Simulation summary

BEEF-vdW predicts that NiPTe in P3m1 has a volume of 19.3 Å³ per atom.

r2SCAN gives CdGa4Bi4Se in R3m a volume of 31.5 Å³ per atom.

PBEsol gives tetragonal Cs2TaOI4Br in I4mm, tetragonal a volume of 39.0 Å³ per atom.

r2SCAN gives hexagonal CsLiSe in P-6m2, hexagonal a volume of 31.0 Å³ per atom.

vdW-DF3-opt2 gives tetragonal Ca2HgNSb in P4/mmm, tetragonal a volume of 21.6 Å³ per atom.

MACE-MPA-0 (machine-learned potential) predicts that monoclinic AgAlSO5 in C2/c, monoclinic has a volume of 11.9 Å³ per atom.

r²SCAN+SOC predicts that Ba4Cd2BiAs3 in Cm has a volume of 34.7 Å³ per atom.

HSE12 gives tetragonal Sc2NbSi2 in P4/mbm, tetragonal a volume of 17.9 Å³ per atom.

HSE06 gives chalcopyrite CdSnAs2 a volume of 28.3 Å³ per atom.

SCAN gives tetragonal HgSnSe2 in P4/mmm, tetragonal a volume of 25.1 Å³ per atom.

SevenNet-l3i5 (machine-learned potential) predicts that orthorhombic NiCr in Pmma, orthorhombic has a volume of 11.0 Å³ per atom.

GFN1-xTB (tight binding) predicts that orthorhombic Al4P3As in Amm2, orthorhombic ((010)-plane biaxial strain: -1.5%) has a volume of 21.0 Å³ per atom.